First-principles data

* Ag$_{3}$TlBr$_{2}$Cl$_{6}$ (space group C2/m): r2SCAN+rVV10 total magnetic moment per atom 0.00 μ_B/atom
* AlRuNiCr (space group F$\bar{4}$3m): r2SCAN total magnetic moment per atom 0.75 μ_B/atom
* Ba3Ru2O9 (space group R-3c): r2SCAN total magnetic moment per atom 0.29 μ_B/atom
* La4Mg7Sn6 (space group C2/m): r2SCAN total magnetic moment per atom 0.04 μ_B/atom
* C$_{4}$H$_{10}$Cl$_{2}$CuN$_{2}$O$_{4}$ (space group C2/c): r2SCAN+rVV10 total magnetic moment per atom 0.00 μ_B/atom
* Ni$_{3}$Sc$_{5}$Y$_{2}$ (space group Cmc2$_{1}$): r2SCAN total magnetic moment per atom 0.00 μ_B/atom
* FeV$_{5}$ (space group Cmmm): r2SCAN total magnetic moment per atom 0.00 μ_B/atom
* Bi2Cu2ScO4S2 (space group I4/mmm): r2SCAN+rVV10 total magnetic moment per atom 0.00 μ_B/atom